Computed values

tetragonal barium hydroxide (space group #107); r2SCAN+rVV10; D_calc 4.21 g/cm3; decomposition energy (negative if stable) 93 meV/atom; atomization energy per atom 4.41 eV/atom; vs expt.: Ba(OH)2 (rhombic): density = 4.5 g/cm³ (293 K)
orthorhombic CdPbPo2 (space group #19); r2SCAN+rVV10; D_calc 8.71 g/cm3; decomposition energy (negative if stable) 58 meV/atom
LuMnAl (space group P4122); DFT-PBE; D_calc 8.01 g/cm3; decomposition energy (negative if stable) -17 meV/atom; atomization energy per atom 4.13 eV/atom; Fermi-level density of states 0.74 per eV per atom
tetragonal YNi2Ge2 (space group #139); r2SCAN+rVV10; D_calc 7.42 g/cm3; decomposition energy (negative if stable) -45 meV/atom; atomization energy per atom 5.19 eV/atom; Fermi-level density of states 0.60 per eV per atom
tetragonal Ti4MoAl5 (space group #123); DFT-r2SCAN; D_calc 4.43 g/cm3; atomization energy per atom 4.60 eV/atom; Fermi-level density of states 0.63 per eV per atom
orthorhombic ferric oxyhydroxide (space group #29); DFT-r2SCAN; D_calc 4.67 g/cm3; decomposition energy (negative if stable) 110 meV/atom; atomization energy per atom 4.51 eV/atom; vs expt.: FeO(OH) (goethite, Pnma): density = 4.3 g/cm³ (specific gravity)
hexagonal BaCuGe (space group #194); DFT-PBE; D_calc 5.73 g/cm3; atomization energy per atom 3.41 eV/atom; Fermi-level density of states 0.78 per eV per atom
tetragonal EuOs4Al2Si2 (space group #139); DFT-r2SCAN; D_calc 12.09 g/cm3; decomposition energy (negative if stable) 122 meV/atom; atomization energy per atom 6.13 eV/atom; Fermi-level density of states 0.93 per eV per atom